Simulation summary

RbK2VSe3S (space group Pnma) / r²SCAN+rVV10 / volume 30.1 Å³ per atom
hafnium diantimonide (space group I4/mcm) / r²SCAN+rVV10 / magnetic moment 0.00 μB per atom
FeCo2B3 (space group Pnma) / r2SCAN / bulk modulus 292 GPa
CsB2C4N (space group Amm2) / r²SCAN+rVV10 / formation energy -0.45 eV per atom
MgCd7Te8 (space group F-43m) / a search for surface states (r²SCAN+rVV10) / calculated reach of empty surface states into the gap 0.00 eV / calculated reach of filled surface states into the gap 0.01 eV / calculated part of the gap that surface states fill 0.01 eV
Hf4Ta3Sn2C6 (space group P-3m1) / r2SCAN / volume 13.9 Å³ per atom
Rb3Al11O18 (space group P-3m1) / HSE06 / calculated least direct gap 5.21 eV
ordered Sc2In0.5Ga0.5 (space group P-6m2), (0001) slab / r2SCAN / surface energy 1.32 J/m²
TlCaF5·H2O (space group Cm), (11-1) surface / r²SCAN+rVV10 (remark: may be polar) / surface energy 0.48 J/m²
Pt2Au3 (space group R-3m) / r2SCAN / magnetic moment 0.00 μB per atom
Cs3RbPtTe (space group Pmn21) / r²SCAN+rVV10 / density 5.23 g/cm³ / cohesive energy 2.63 eV/atom
Mn8Ge2B3 (space group Pmmn) / r2SCAN / density 6.83 g/cm³ / energy above competing phases 47 meV/atom / cohesive energy 4.27 eV/atom / states at Fermi level 0.32 per eV per atom
ordered K2Te0.5Se0.5 (space group P4/mmm) / r²SCAN+rVV10 / shear modulus 8 GPa / Young's modulus 20 GPa
aluminum(I) bromide (space group F-43m) / r2SCAN / electronic permittivity by r2SCAN 4.27
Ba4Pt2HfTiO12 (space group P-3m1), K_Ba / the study of a defect (r²SCAN+rVV10, against HSE06's band edges, with one trapped carrier's self-interaction removed) / defect's formation energy in mid-gap, under the growth that favours it -0.45 eV
Ti3Co2Au2 (space group I4/mmm) / r2SCAN (remark: the magnetic order is undecided) / largest atomic moment 1.59 μB / magnetisation 0.33 T / size of the spin polarisation at Fermi level 22 % / lead of parallel spins over the best other order 1 meV per magnetic atom